DFT results

Within r2SCAN+rVV10, layered hexagonal (held flat) Al0.83Sc0.17N with Lu on 16.7% of the cation sites (stress-free, one quasi-random Al32Sc8Lu8N48 cell) is found to have an average Bader charge of Al of 2.50 e, an average Bader charge of Lu of 1.92 e, an average Bader charge of Sc of 1.89 e and an average Bader charge of N of -2.30 e.